rev-vdW-DF2//r²SCAN+rVV10 predicts that the reaction O-H* + MoO2Cl2 → O-MoO2Cl* + HCl at a full inhibitor layer of CF3COOH (bound by CF3COOH + OH* → C2O2F3* + H2O; 3.4 per nm²) on a-SiO2 with a surface OH coverage of 4.1 per nm² (lateral cell area: 1.45 nm²) (remark: not checked against measurements; one patch of a glass that a learned potential made; the slab has a lower form) has an E_TS − E(separated reactants) of 1.14 eV, an energy barrier with respect to the adsorbed state of 1.49 eV, a ΔE_rxn (separated reactants → adsorbed products) of 0.60 eV and an overall reaction energy, separated reactants to separated products of 0.85 eV.